First-principles data

crystal & system & theory & remark & result \\
\hline
OSG network (SiCOH) of composition Si$_{27}$C$_{18}$O$_{45}$H$_{54}$ with 1.5 silicon atoms per CH3 group & reaction Si-O + HBr → Si-Br + H-O of one molecule with one Si-O bond, state: TS, site: one bond picked for low E$_{TS}$, r = 1.63 Å, attacked Si coordination: 3 O + 1 C, leaving O coordination: 2 Si at 140° to the bond & r2SCAN+rVV10 & the glass is a bond-switching model & d(Si–O) between the attacked and leaving atoms 2.05 angstrom; Si(attacked)–Br(molecule) distance 2.42 angstrom; distance between the Br of the molecule and the transferred H 2.29 angstrom; r(leaving O···transferred H) 0.98 angstrom \\
low-density a-SiO$_{2}$ & reaction Si-O + HF → Si-F + H-O of one molecule with one Si-O bond, final state, one representative site with initial d(Si–O) = 1.62 Å and ∠Si–O–Si = 125°, attacked Si neighbors 4 O, leaving O neighbors 2 Si & r2SCAN+rVV10 & the glass is a bond-switching model; the attacked bond doesn't fully break & d(Si–O) between the attacked and leaving atoms 1.83 angstrom; Si(attacked)–F(molecule) distance 1.67 angstrom; distance between the F of the molecule and the transferred H 2.46 angstrom; r(leaving O···transferred H) 1.01 angstrom \\